Simulation summary

Crystal, Case, Method, Remark, Result
"hydroxylated m-HfO₂(-111) (2.3 terminal OH/nm², 2.3 bridging OH/nm²)", "reaction [C6H6N]* + MoCl5 → Cl* + [C6H6N]MoCl4 at a full inhibitor layer of aniline (bound by aniline + OH* → C6H6N* + H2O; 4.6 per nm²), 1.31 nm² cell, gas at 10 Pa", transition-state theory on r2SCAN+rVV10, not checked against measurements; a higher saddle may lie on the way; an unconfirmed saddle; with estimated vibrations, "Arrhenius activation energy at 400 °C, relative to the adsorbed state 2.90 eV; lg(A/s⁻¹) for the forward reaction of the adsorbed reactant, T = 400 °C 12.0; base-10 logarithm of the unimolecular rate constant from the adsorbed state in s⁻¹ at 400 °C -9.7; log10 of the reverse rate constant in s⁻¹ at 400 °C -14.5; log10 of the reactive sticking probability at 400 °C -22.2"
bare TiN(100) surface, "reaction [C6H5N]H* + Ru(EtCp)(NC4H4) → [C6H5N]Ru(NC4H4)* + EtCpH (Ru(EtCp)(NC4H4) = (ethylcyclopentadienyl)(pyrrolyl)ruthenium) at a full inhibitor layer of aniline (bound by aniline → C6H6N* + ½ H2; 4.5 per nm²), less one molecule per cell,, 1.78 nm² cell, gas at 10 Pa", transition-state theory on rev-vdW-DF2//r2SCAN+rVV10, "not checked against measurements; from a constrained structure, not a true saddle; with estimated vibrations", base-10 logarithm of the unimolecular rate constant from the adsorbed state in s⁻¹ at 250 °C -17.4
bare Cu(111), "reaction C8H20NSi* + H2O → SiMe2(nBu)(NMe2) + OH* at a full inhibitor layer of butyl(dimethylamino)dimethylsilane (bound by SiMe2(nBu)(NMe2) → SiC8H20N* + ½ H2; 1.3 per nm²), 1.48 nm² cell, gas at 10 Pa", transition-state theory on r2SCAN+rVV10, this method missed its lab check on layers' densities and losses, "Arrhenius activation energy at 250 °C, relative to the adsorbed state 1.08 eV; lg(A/s⁻¹) for the forward reaction of the adsorbed reactant, T = 250 °C 10.4; base-10 logarithm of the unimolecular rate constant from the adsorbed state in s⁻¹ at 250 °C 0.0; log10 of the reverse rate constant in s⁻¹ at 250 °C -1.3; Arrhenius activation energy for desorption of the gaseous product at 250 °C 1.13 eV; log10 of the prefactor of desorption of the gaseous product in s⁻¹ at 250 °C 18.5"
bare W(110), "reaction MoO2Cl2 → MoOCl2* + O* at a full inhibitor layer of butanethiol (bound by BuSH → C4H9S* + ½ H2; 6.1 per nm²), less one molecule per cell,, 1.48 nm² cell", optB88-vdW//r2SCAN+rVV10, not checked against measurements; the reference layer relaxed to a lower form, "reaction energy before product desorption, relative to the separated reactants -3.96 eV"
amorphous SiO₂ film surface with an areal OH density of 4.1/nm², "Mo(CO)6 adsorbed on a full inhibitor layer of (dimethylamino)dimethyl(octyl)silane (bound by SiMe2(nOct)(NMe2) + H* → SiC10H23* + C2H7N; 2.8 per nm²), less one molecule per cell,, 1.45 nm² cell", transition-state theory on rev-vdW-DF2//r2SCAN+rVV10, not checked against measurements; a better pose may have been missed; one patch of a glass that a learned potential made; the reference layer relaxed to a lower form; the slab has a lower form; with estimated vibrations, activation energy of non-dissociative desorption at 250 °C (Arrhenius) 0.35 eV; log10 k_des (k_des in s⁻¹) for desorption of the intact molecule at 150 °C 12.2; log10 k_des (k_des in s⁻¹) for desorption of the intact molecule at 250 °C 13.0
bare Ru(0001), "tris(tert-butoxy)(hydroxy)silane adsorbed on a full inhibitor layer of butanethiol (bound by BuSH → C4H9S* + ½ H2; 5.7 per nm²), 1.57 nm² cell, gas at 10 Pa", transition-state theory on rev-vdW-DF2//r2SCAN+rVV10, not checked against measurements; with estimated vibrations, "log10 of the equilibrium fractional coverage of the molecular (non-dissociated) precursor state at 250 °C, ignoring its reactions -10.5"